Task: estimate the DFT-r2SCAN result for the (001) surface of Cu2SnS3 in Cc.
Answer: surface energy γ 0.33 J/m^2

Task: estimate the r²SCAN+rVV10 result for the (100) surface of AgReTe4 in P21/c.
Answer: surface energy γ 0.65 J/m^2

Task: estimate the DFT-r2SCAN result for the (010) surface of Zr5Pt2In4 in Pbam.
Answer: surface energy γ 1.47 J/m^2

Q: What does DFT-r2SCAN give for the (01-12) surface of Co3NiSi4 in R3 (no spin)?
A: The surface energy γ is 1.73 J/m^2.

Q: What does DFT-r2SCAN give for the (001) surface of Li4Hg2Al2SiS9 in C2?
A: The surface energy γ is 0.43 J/m^2.

Task: estimate the r²SCAN+rVV10 result for the (112) facet of AgCdAlTe3 in Cm, No. 8.
Answer: surface energy γ 0.41 J/m^2

Q: What does r²SCAN+rVV10 give for the (11-20) facet of CsCuPd3Se4 in P3m1, No. 156?
A: The surface energy γ is 0.63 J/m^2.

Task: estimate the DFT-r2SCAN result for the (101) facet of tetragonal Na3SbS4 in P-421c, No. 114.
Answer: surface energy γ 0.25 J/m^2

Task: estimate the DFT-r2SCAN result for the (321) facet of Y2Pd in I4/mcm, No. 140 (remark: perhaps lowered by a distortion).
Answer: surface energy γ 1.06 J/m^2

Q: What does DFT-r2SCAN give for the (201) surface of W4Te11SeO48 in P-1 (remark: may be polar)?
A: The surface energy γ is 1.18 J/m^2.

Q: What does DFT-r2SCAN give for the (332) surface of Ac3S4 in I-43d?
A: The surface energy γ is 0.68 J/m^2.

Q: What does DFT-r2SCAN give for the (20-25) surface of Tm2Rh3Ge in R-3m?
A: The surface energy γ is 1.71 J/m^2.

Q: What does r²SCAN+rVV10 give for the (100) surface of RbBaBiTeO6 in F-43m (remark: may be polar)?
A: The surface energy γ is 1.06 J/m^2.

Task: estimate the DFT-r2SCAN result for the (001) surface of AlTi3SiN6 in P21/m.
Answer: surface energy γ 0.36 J/m^2

Q: What does r²SCAN+U give for the (110) facet of ZnNiSi2O6 in C2/c, No. 15?
A: The surface energy γ is 1.05 J/m^2.

Q: What does DFT-r2SCAN give for the (112) surface of VFeRuAl in P4/nmm (no spin)?
A: The surface energy γ is 3.04 J/m^2.

Task: estimate the DFT-r2SCAN result for the (100) surface of GeSiH2Cl2 in Pmmn.
Answer: surface energy γ 0.00 J/m^2

Task: estimate the DFT-r2SCAN result for the (2-1-14) facet of Na3Ti14N18 in P-31m, No. 162.
Answer: surface energy γ 1.20 J/m^2

Task: estimate the DFT-r2SCAN result for the (01-11) facet of TiPd3Cu2 in P-3m1, No. 164.
Answer: surface energy γ 1.56 J/m^2

Q: What does r²SCAN+rVV10 give for the (101) facet of Cs2GeCl4 in C2/m, No. 12?
A: The surface energy γ is 0.22 J/m^2.

Q: What does DFT-r2SCAN give for the (110) facet of Cu2Al2SeS3 in C2, No. 5?
A: The surface energy γ is 0.57 J/m^2.

Q: What does DFT-r2SCAN give for the (100) facet of BiAsO3 in P2/c, No. 13?
A: The surface energy γ is 0.15 J/m^2.

Task: estimate the DFT-r2SCAN result for the (100) surface of HfZrFe2Ru2Si2 in P-4m2 (no spin) (remark: may be polar).
Answer: surface energy γ 2.35 J/m^2

Q: What does r²SCAN+rVV10 give for the (10-14) surface of SnGeTeS in R3m?
A: The surface energy γ is 0.31 J/m^2.